Computed values

| compound | symmetry | case | method | remark | result |
|---|---|---|---|---|---|
| FrNa2AsS4 | I-42m | +2.25% biaxial strain in the (100) plane | r2SCAN meta-GGA | - | ε(0) 7.0 |
| cubic Au3 Ge1 | Pm-3m | - | DFT-LDA | - | compression modulus 154 GPa |
| tetragonal Mg1 N1 Sc1 Zr2 | P4/mmm | +1.6% equibiaxial strain in (001) | HISS | without LO-TO splitting | ω_max(Γ) 541 1/cm |
| hexagonal Br1 H1 I1 Sc1 | P6_3mc | in the YHBrI lattice | DD-PBE0 | - | calculated band gap 3.46 eV |